Calculated properties

1. CdHgSSe in No. 160: vdW-DF-cx (remark: doubtful: so small a gap may close between the k-points) calculated energy gap 0.0 eV
2. chromium monosilicide in No. 198, (001)-plane biaxial strain: +3%: DFT (r2SCAN) calculated energy gap 0.0 eV [experiment: unstrained CrSi (P213): band gap 0 eV (metallic, no gap)]
3. HfSnS2Se2 in No. 6, (100)-plane biaxial strain: +0.8%: vdW-DF cell volume per atom 28 Å^3/atom
4. GaSc3O6 in R3: rev-vdW-DF2 (remark: doubtful) harmonic mean of the directional hole effective masses 3.689 m_0
5. Sr2TiSnO6 in I4/m, -2.4% biaxial strain in the (001) plane: DFT (PBE) calculated energy gap 3.1 eV
6. ordered Sc0.5In0.5N in No. 166, pressurized to 12 GPa: DFT (PBEsol) effective mass of electrons 0.70 m_0
7. Hg3SeTe2 in I-4m2: MACE-MPA-0 (machine-learned potential) shear modulus (VRH average) 13.97 GPa, Hill-averaged Young's modulus 37.26 GPa, single-crystal elastic constant C11 61.15 GPa, single-crystal elastic constant C12 19.24 GPa, single-crystal elastic constant C13 31.96 GPa, single-crystal elastic constant C33 46.71 GPa
8. ordered Sn0.1Si0.4Ge0.5 in No. 82, +1.6% uniaxial deformation along [001], cell otherwise fixed: PET-OMat-S (machine-learned potential) elastic strain energy 1.992 meV per atom, uniaxial stress (tension positive) 1.723 GPa